rev-vdW-DF2//r2SCAN+rVV10 gives the reaction Ru(dmbd)(CO)3 → Ru(dmbd)(CO)2* + CO* (Ru(dmbd)(CO)3 = tricarbonyl(2,3-dimethylbutadiene)ruthenium) at a full inhibitor layer of pyridine (bound by pyridine → pyridine*; 2.5 per nm²), less one molecule per cell, on bare Ru(0001) surface (lateral cell area: 1.57 nm²) (remark: not checked against measurements) a reaction energy (from the separated reactants to the adsorbed products) of -3.75 eV.